crystal & space group & case & method & remark & result \\
\hline
orthorhombic Zr$_{2}$InScC$_{4}$ & Cmmm & - & DFT-PBEsol & - & Debye temperature from elastic constants 545.1 K \\
orthorhombic Zn$_{5}$S$_{2}$Te$_{3}$ & Imm2 & - & DFT-r2SCAN & - & m$_{e}$* 0.14 m_e \\
rhombohedral Ga$_{2}$In$_{3}$P$_{2}$Sb$_{3}$ & R3m & +1% uniaxial strain along [0001], other dimensions held & DFT-PBEsol & without LO-TO splitting & highest phonon wavenumber at q = 0 (without LO–TO splitting) 306 cm⁻¹ \\
monoclinic ZrZnIn$_{2}$N$_{4}$ & Pm & - & DFT-r2SCAN & - & D$_{calc}$ 6.254 g/cm^3; average nearest-neighbour interatomic distance 2.071 Å; cell parameter a 5.584 Å; unit-cell edge length b 3.525 Å; length of lattice vector c 5.966 Å; β (conventional cell) 90.54 deg \\
cubic RhRuZrAg & F$\bar{4}$3m & - & HSEsol & - & C$_{44}$ 83.81 GPa; ν (Hill average) 0.373 \\
LuYPd4Al2 & P-6m2 & - & DFT-r2SCAN & - & DOS within ~0.2 eV of E$_{F}$ 0.556 states/eV per atom \\
monoclinic Al$_{6}$TeSe$_{5}$ & C2/m & - & DFT-PBEsol & - & heat of formation -0.4 eV per atom \\
hexagonal V$_{2}$ZrB$_{6}$ & P6/mmm & - & rMGGAC & doubtful: the run may have ended in a false, metastable or unconverged electronic or spin state & DOS within ~0.2 eV of E$_{F}$ 0.497 states/eV per atom \\